{"formula": "α-cristobalite SiO₂(101) slab with 4.9 single Si–OH groups per square nanometer of surface", "case": "reaction OH* + EtOH → OEt* + H2O (surface group's replacement), 1.63 nm² surface cell", "xc": "transition-state theory on rev-vdW-DF2//r2SCAN+rVV10", "remark": "not checked against measurements", "log10 reaction rate (s⁻¹ per free site, from the gas, 1 Torr, 100 °C)": -7.3, "log10 reaction rate (s⁻¹ per free site, from the gas, 1 Torr, 200 °C)": -5.7, "log10 reaction rate (s⁻¹ per free site, from the gas, 1 Torr, 300 °C)": -4.7, "log10 reaction rate (s⁻¹ per free site, from the gas, 1 Torr, 400 °C)": -3.9, "log10 k for the surface reaction of the adsorbed reactant (k in s⁻¹, 100 °C)": -5.6, "log10 k for the surface reaction of the adsorbed reactant (k in s⁻¹, 200 °C)": -1.8}